- ZnAuHfMg (#216): DFT-PBEsol electronic density of states near the Fermi level (within about 0.2 eV) 0.364 states/eV per atom, avg. Fermi velocity v_F 6.729 10⁵ m/s, polycrystalline shear modulus in the Voigt-Reuss-Hill approximation 46.81 GPa, polycrystalline Young's modulus (Hill) 124.0 GPa, C11 150.0 GPa, C12 101.0 GPa